First-principles data

PET-OMat-S (machine-learned potential) run on MoHfN2 in #44, ε_[100] = -1.5%, uniaxial finished: strain energy Es = 2.680 meV per atom, uniaxial tensile stress (negative in compression) = -5.129 GPa
MACE-MPA-0+D3(BJ) (machine-learned potential) run on ordered WS1.5Te0.5 in #44, -0.8% equibiaxial strain in (010) finished: strain energy Es = 1.731 meV per atom, mean in-plane normal stress in the tension-positive convention = -1.787 GPa
MACE-MPA-0 (machine-learned potential) run on PdCoFe2 in #123, ε_[100] = -0.8%, uniaxial finished: strain energy Es = 0.258 meV per atom, uniaxial tensile stress (negative in compression) = -0.816 GPa
DFT-LDA run on Mo2WTaSe8 in #8, uniaxially strained by +2.25% along [010], zero transverse strain finished: strain energy Es = 5.677 meV per atom, uniaxial tensile stress (negative in compression) = 3.918 GPa
EAM (force field) run on Al2CuAg in #10, +1.2% equibiaxial strain in (001) (remark: doubtful: it relaxed to a cell whose proportions differ from the given one's by over 8%) finished: strain energy Es = 2.753 meV per atom, mean in-plane normal stress in the tension-positive convention = 2.275 GPa
PET-OMAD-S (machine-learned potential) run on ordered Mg0.4Cd0.2Zn0.4O in #160, ε_[0001] = -1.5%, uniaxial finished: strain energy Es = 1.468 meV per atom, uniaxial tensile stress (negative in compression) = -2.404 GPa
r²SCAN run on rhombohedral Sb in #166, uniaxially strained by -2.25% along [1-100], zero transverse strain finished: strain energy Es = 5.194 meV per atom, uniaxial tensile stress (negative in compression) = -2.254 GPa
optB88-vdW run on wurtzite CdSe, ε_[0001] = -3%, uniaxial finished: strain energy Es = 4.312 meV per atom, uniaxial tensile stress (negative in compression) = -1.498 GPa
PW91 run on zincblende GaAs in #216, -0.8% equibiaxial strain in (001) finished: strain energy Es = 1.008 meV per atom, mean in-plane normal stress in the tension-positive convention = -0.871 GPa
SevenNet-l3i5 (machine-learned potential) run on ordered Na0.5Li0.5Ta0.5Nb0.5O3 in #5, -2% equibiaxial strain in (100) finished: strain energy Es = 4.429 meV per atom, mean in-plane normal stress in the tension-positive convention = -2.685 GPa
GGA-PBEsol run on ordered Ta0.5Nb0.5Co2 in #166, +3% equibiaxial strain in (0001) (remark: doubtful) finished: strain energy Es = 30.94 meV per atom
DFT-LDA run on Ge2SiN4 in #6, ε_[010] = -2%, uniaxial finished: strain energy Es = 6.370 meV per atom, uniaxial tensile stress (negative in compression) = -8.904 GPa
GGA-PBEsol run on ordered In1.5Ga0.5O3 in #146, +1.2% equibiaxial strain in (11-20) finished: strain energy Es = 2.642 meV per atom, mean in-plane normal stress in the tension-positive convention = 2.949 GPa
SevenNet-l3i5 (machine-learned potential) run on monoclinic Nb6C5, -2.4% equibiaxial strain in (001) finished: strain energy Es = 16.36 meV per atom, mean in-plane normal stress in the tension-positive convention = -8.969 GPa
PET-MAD-S 1.6 (machine-learned potential) run on V2Zr4HfN7 in #8, +2% equibiaxial strain in (001) finished: strain energy Es = 12.07 meV per atom, mean in-plane normal stress in the tension-positive convention = 8.361 GPa
GFN1-xTB (tight binding) run on Ga6P5As in #156, +6.75% shear, axes [0001] and [1-100] finished: strain energy Es = 9.910 meV per atom, τ_shear = 2.064 GPa